Simulation summary

With DFT (LDA), we obtain for MnTe [P63/mmc] (at 3 GPa) (remark: doubtful) an enthalpy relative to the zinc blende structure of -483.1 meV/atom.